First-principles data

[LDA] CoTeBr (C2/m, monoclinic), two-dimensional (2D) nanosheet, 2 monolayers: ionization energy = 5.1 eV
[r²SCAN] Ti2La2O7, (110)-oriented slab, thickness: approx. 12 Å, indexing: ordered cell: ionization energy = 6.3 eV
[GGA-PBEsol] AlScO3, (010)-oriented slab, approximately 8 Å thick, indexed in the ordered unit cell, with Ga on the outermost Sc sites: ionization energy = 6.4 eV
[r²SCAN] PbIn2HgCl4 (C2/m, monoclinic), (010) surface plane, 4.3 Å thin film: ionization energy = 5.9 eV
[r²SCAN] In2AlNAs2 (I-4m2), (100) surface, 5.9 Å film: ionization energy = 4.8 eV
[GGA-PBEsol] SnCd2S2Se (P3m1, trigonal), (11-20) surface plane, 4.0 Å thin film: ionization energy = 5.6 eV
[HSE06] HfSeTe (F-43m, cubic), (100) surface plane, 9.7 Å thin film: ionization energy = 5.3 eV
[GGA-PBEsol] ZnCdSe2 (R3m, rhombohedral), (11-20) surface plane, 6.2 Å thin film: ionization energy = 5.7 eV